DFT results

Mo2V3Co (R-3m) by DFT (r2SCAN) => density of states within about 0.4 eV of the Fermi energy 1.234 states/eV per atom, G_Hill 76.41 GPa, Young's modulus (Voigt–Reuss–Hill average) 207.1 GPa, C11 341.5 GPa, C12 174.5 GPa, C13 177.0 GPa
orthorhombic barium orthosilicate, Na incorporated on the Ba sublattice (NaBa) (20-fold site), 1 in every 8 substituted by hybrid DFT (HSE06) (remark: doubtful: it includes the strain energy of another functional's geometry) => ΔE_sub 5.26 eV
Sr3TaTi2O9 (P-3m1), neutral Ta-on-Ti antisite, 45-atom cell, from the pure elements by r2SCAN+SOC (remark: doubtful: it includes the strain energy of another functional's geometry) => E_form 1.62 eV
orthorhombic YSc2InN4 (Pmmm, no. 47) by HSE03 => calculated largest gap near EF 1.504 eV, calculated energy gap between occupied and unoccupied states 1.504 eV
(10-10)-oriented rhombohedral RbAgF2 surface (R-3m, no. 166), d_slab = 3.5 Å by HSE03 => ionization potential 5.61 eV
monoclinic chromium diphosphide (CrP2) (C2/m, no. 12), (100) surface plane, d_slab = 14.1 Å by MS1 (remark: doubtful: it includes the strain energy of another functional's geometry) => surface energy per unit area 1.54 J/m^2
tetragonal Sr2Au4ZnSi3 (P-4m2, no. 115), neutral Si-on-Au antisite (SiAu) (site 1 of 3), supercell size: 30 atoms by N12 => density of states within about 0.4 eV of the Fermi energy 0.385 states/eV per atom
BiGaO3 (Cm) by HLE17 => me* 0.47 m_0
(11-20)-oriented rhombohedral Mg4RhAu2Ag surface (R-3m, no. 166), d_slab = 11.3 Å by optPBE-vdW => WF 4.26 eV
tetragonal Ca4InSb (P4/mmm, no. 123) by hybrid DFT (HSE06) => density of states within about 0.4 eV of the Fermi energy 0.238 states/eV per atom
TiMn2Sb (Fm-3m), neutral Mn vacancy, 32-atom cell by r2SCAN+rVV10 (remark: doubtful) => density of states within about 0.4 eV of the Fermi energy 0.414 states/eV per atom, spin polarisation near the Fermi level -39.29 %, M_tot per cell 36.94 μ_B, largest local spin magnetic moment μ_spin 3.482 μ_B
monoclinic LaPrNi4In2 (C2/m, no. 12) by DFT-PBEsol => volume 18.3 Å3/atom